We ran r2SCAN+rVV10 on K3Sm2YSe6 in C2/m and found that its E_form is -2.1 eV/atom.

We ran r²SCAN on Ni2PdP in #63 and found that its E_form is -0.5 eV/atom.